r2SCAN on r2SCAN+rVV10 geometries gives a vacant O site at the 180° domain wall lying in the (100) plane of the polar o-phase (Pca2₁) of ZrO<sub>2</sub> (tetragonal order parameter of equal sign on both sides, polar layers in registry, charge q = +2, defect at (0.25, 0.75, 0.25) referred to the nonpolar parent cell, O site (CN 3), 51 Å² of wall per defect) (remark: not checked against measurements; the defect changes its form as the wall passes; a layer can be half reversed, so the wall's places are only nominal; the wall slides freely from some places; the fixed cell favours places midway through a step; uncorrected for its images' field, which can attract the wall) a binding energy of the defect to the domain wall, positive for attraction of 0.510 eV.
r2SCAN+rVV10 gives Si in place of Zn at the 180° domain wall on (21-30) in wurtzite ZnO (an IDB* with a kink every 2½ cells, whose step moves those kinks, charge +2, one defect per 89 Å² of wall) (remark: not checked against measurements; uncorrected for its images' field, which can attract the wall) a binding energy of the defect to the domain wall, positive for attraction of 0.185 eV and an absolute domain-to-domain energy difference of the defect of 0.000 eV.
HSE06 on r2SCAN+rVV10 geometries predicts that Mg in place of Ga paired with O in place of N at the 180° domain wall on (10-10) in wurtzite GaN (the zigzag inversion boundary IDB*, charge 0, defect at (0.333, 0.667, 0) and (-0.333, 0.333, 0) of the non-polar parent's cell, one defect per 99 Å² of wall) (remark: not checked against measurements) has a binding energy of the defect to the domain wall, positive for attraction of 0.294 eV and an absolute domain-to-domain energy difference of the defect of 0.000 eV.
LDA on r2SCAN+rVV10 geometries predicts that a vacant O site at the 180° domain wall lying in the (010) plane of the polar o-phase (Pca2₁) of HfO<sub>2</sub> (defect with charge +2 at (0.25, 0.25, 0.25) of the nonpolar parent unit cell, 4-coordinate oxygen site, one per 53 Å² of a Pbca-like wall that reverses the tetragonal pattern and keeps the polar layers in register) (remark: not checked against measurements; a lower form on the path isn't counted; uncorrected for its images' field, which can attract the wall) has a binding energy of the defect to the domain wall, positive for attraction of -0.005 eV.
r2SCAN on r2SCAN+rVV10 geometries gives N impurity replacing O at the 180° DW on (010) in the polar o-phase (Pca2_1) of Hf<sub>0.5</sub>Zr<sub>0.5</sub>O<sub>2</sub> (with the tetragonal pattern kept and the polar layers in register, cations ordered in planes that alternate along c, at +1% biaxial strain across the polar axis, charge -1, defect at (0.25, 0.75, 0.25) of the non-polar parent's cell, 3-fold O site, one defect per 53 Å² of wall) (remark: not checked against measurements; the wall slides freely from some places; the wall is held partway through a step, so it depends on the defects' spacing; uncorrected for its images' field, which can attract the wall) a binding energy of the defect to the domain wall, positive for attraction of 0.148 eV.
r2SCAN+rVV10 gives a proton bound to O at the 180° domain wall on (010) in polar orthorhombic (Pca21) Hf0.5Zr0.5O2 (with the tetragonal pattern kept and the polar layers in register, cations ordered in planes that alternate along c, charge +1, defect at (0.25, 0.75, 0.25) of the non-polar parent's cell, 3-fold O site, one defect per 53 Å² of wall) (remark: not checked against measurements; the proton changes its anion as the wall passes; a lower form on the path isn't counted; uncorrected for its images' field, which can attract the wall) a binding energy of the defect to the domain wall, positive for attraction of -0.004 eV.
HSE06 on r2SCAN+rVV10 geometries predicts that the Fe-for-Ti substitution complexed with V_O at a tetragonal PbTiO<sub>3</sub> 180° DW (wall plane (100)) (with a and b clamped to SrTiO3, charge +1, defect at (0.5, 0.5, 0.5) and (0.5, 0, 0.5) of the non-polar parent's cell, one defect per 65 Å² of wall) (remark: not checked against measurements; uncorrected for its images' field, which can attract the wall) has a binding energy of the defect to the domain wall, positive for attraction of 0.315 eV and an absolute domain-to-domain energy difference of the defect of 0.004 eV.
HSE06 on r2SCAN+rVV10 geometries gives a vacant O site at the 180° domain wall lying in the (010) plane of the polar o-phase (Pca2₁) of Hf<sub>0.5</sub>Zr<sub>0.5</sub>O<sub>2</sub> (with the tetragonal pattern reversed and the polar layers in register, which is locally Pbca, cations ordered in planes that alternate along c, at +1% biaxial strain across the polar axis, charge 0, defect at (0.25, 0.75, 0.25) of the non-polar parent's cell, 3-fold O site, one defect per 53 Å² of wall) (remark: not checked against measurements) a binding energy of the defect to the domain wall, positive for attraction of 0.008 eV and an absolute domain-to-domain energy difference of the defect of 0.000 eV.